Calculations on KCdBiCl6 in P312, No. 149 with EV93 (remark: doubtful) yield a hole effective mass m_h* harmonically averaged over directions of 6.008 mₑ.